Computed values

1. ordered Ba0.5Sr0.5TaO3 in No. 123: RPBE (remark: doubtful: the k-mesh, or the interpolation on it, may be too coarse) total DOS at the Fermi energy 0.241 states/eV per atom
2. Ca4Al2Mn2O11 in P4/mmm: GGA-PBE (remark: not the ground state) cell volume per atom 11.1 Å3/atom
3. MnCoS in No. 215: BLYP (remark: doubtful: it includes the strain energy of another functional's geometry) E − E(F-43m ordering) 147.6 meV atom⁻¹
4. Hf2ZrO6 in Immm, at 6 GPa: r²SCAN cell volume per atom 10.5 Å3/atom
5. ordered In0.5Ga0.25Al0.25Sb in No. 25: PBE+D3 (remark: doubtful: it includes the strain energy of another functional's geometry) E − E(Pm ordering) 3.597 meV atom⁻¹
6. SrZn2P2 in P-3m1: GGA-PBEsol cell volume per atom 19.8 Å3/atom
7. pyrite-type cobalt ditelluride: rev-vdW-DF2 density ρ 8.418 g/cm³, average nearest-neighbor distance ⟨d_NN⟩ 2.587 Å, lattice parameter a 6.282 Å, closest interatomic contact involving cobalt 2.587 Å [experimental value: a = 6.318 Å (pyrite, synthesized under high pressure); CoTe2 (marcasite, Pnnm): density 8 g/cm³ (from X-ray cell)]
8. LiLaIn6 in No. 123, [110] axis strained uniaxially by +1%: LDA electronic density of states near the Fermi level (within about 0.2 eV) 0.499 states/eV per atom
9. cadmium(II) telluride in No. 194: PBE+D3 (remark: doubtful: it includes the strain energy of another functional's geometry) E_form -0.26 eV atom⁻¹ [experimental value: CdTe (F-43m): formation enthalpy -92.5 kJ/mol (single crystal, 298 K)]
10. YAgSTe in Pmm2, -1% biaxial strain in the (001) plane: GGA-PBEsol E(ε) − E(0) 1.658 meV atom⁻¹, mean biaxial stress (tension positive) -0.975 GPa
11. half-Heusler yttrium platinum bismuth: LDA E_form -1.10 eV atom⁻¹
12. Hg6SeTe5 in P3m1: GGA-PBEsol cell volume per atom 33.8 Å3/atom